Task: estimate the LDA result for Hg$_{Al}$ (site 2 of 4) in kyanite (Al$_2$SiO$_5$) (1 in 8).
Answer: net spin moment of the cell 0.996 μB and largest spin moment on one atom 0.279 μB

Q: What does HSE06 give for Ge$_{Al}$ in cubic double perovskite Sr$_2$AlNbO$_6$ (1 in 4) (remark: doubtful)?
A: The net spin moment of the cell is 0.500 μB and the largest spin moment on one atom is 0.172 μB.

Task: estimate the r²SCAN+rVV10 result for Vac$_{S}^{0}$ (site 3 of 3) in BeLa$_3$CrS$_7$ in P6$_3$, hexagonal (24-atom cell) (remark: not the ground state).
Answer: net spin moment of the cell 8 μB and largest spin moment on one atom 3.520 μB

Q: What does r²SCAN+D3(BJ) give for Sn$_{As}$ (6-fold site) in BaAs$_2$O$_6$ in C2/c, monoclinic (1 in 8)?
A: The net spin moment of the cell is 1 μB and the largest spin moment on one atom is 0.108 μB.

Task: estimate the WC result for N$_{O}$ (site 2 of 4) in Na$_2$BSO$_4$F$_3$ in P$\bar{1}$, triclinic (6.25% N).
Answer: net spin moment of the cell 1 μB and largest spin moment on one atom 0.769 μB

Task: estimate the r²SCAN+rVV10 result for Vac$_{Mn}^{0}$ in Ca$_3$MnN$_3$ in Cmcm, orthorhombic (56-atom cell) (remark: doubtful: the moment doesn't fit the electron count, so bands are partly filled on this k-mesh).
Answer: net spin moment of the cell 2.701 μB and largest spin moment on one atom 1.480 μB

Q: What does GGA-PBEsol give for Ge$_{Mo}$ in fergusonite-type CaMoO$_4$ (1 in 4)?
A: The net spin moment of the cell is 2 μB and the largest spin moment on one atom is 0.399 μB.

Q: What does DD-PBE0 give for P$_{i}^{0}$ in Ga$_3$BP$_4$ in Amm2, orthorhombic (32-atom cell) (remark: doubtful)?
A: The net spin moment of the cell is 0.250 μB and the largest spin moment on one atom is 0.044 μB.